A W dopant on a Ta site (16-fold site) in Co<sub>7</sub>Nb<sub>3</sub>Ta<sub>3</sub> [R3m] (1 in 12) was studied in PBEsol, where its near-Fermi-level density of states (DOS, window half-width ≈ 0.4 eV) equals 1.222 states/eV per atom.

Within mBEEF, PtZrSe<sub>2</sub>Te<sub>2</sub> [P3m1] is found to have a near-Fermi-level density of states (DOS, window half-width ≈ 0.4 eV) of 0.185 states/eV per atom.

Sb substituting for Se (next to 1 Mo and 2 Ti) in a sheet of Ti2ZrMoSe8 (1 in 16) was studied in HSE06, where its near-Fermi-level density of states (DOS, window half-width ≈ 0.4 eV) equals 0.099 states/eV per atom, its near-E<sub>F</sub> spin polarization equals 26.36 %, its M<sub>tot</sub> per cell equals 3 μ_B and its maximum local spin moment equals 2.014 μ_B.

Within HISS, Ir<sub>4</sub>YCa [F-43m] is found to have a near-Fermi-level density of states (DOS, window half-width ≈ 0.4 eV) of 0.565 states/eV per atom.